Computed values

With rev-vdW-DF2, we obtain for the band of the Si-O stretch of OH bonded to Si (mixed with the motion of the slab's own bonds; one mode per cell) at the reacting site after the step O-H* + (O)2Hf(C5H5)(NMe2)* → (O)3Hf(C5H5)* + HNMe2 (earlier: HfCp(NMe2)3 binds at O-H and loses NMe2 as HNMe2, then the grafted group loses NMe2 as HNMe2 to another O-H) on amorphous SiO2 with 4.1 OH/nm² (simulation cell of 1.5 nm²) (remark: such values missed their lab check in r2SCAN+rVV10; one small patch, and a learned potential made the glass; the product may have lower forms) a wave number (harmonic) of 953 cm⁻¹.